{"compound": "bare Cu(100)", "system": "ordered monolayer of the thiol C10H5F17S (R-SH → RS* + ½ H2, R = 1H,1H,2H,2H-perfluorodecyl), 2.63 molecules per nm², 1 per cell", "method": "rev-vdW-DF2", "remark": "not checked against measurements; without the metal adatoms that real thiolates bind", "reaction energy per molecule relative to the uncoated surface and gas-phase molecules (negative = favorable) [eV]": -2.15, "monolayer formation energy per unit area from the uncoated surface and the gas (negative if favourable) [eV/nm²]": -5.7}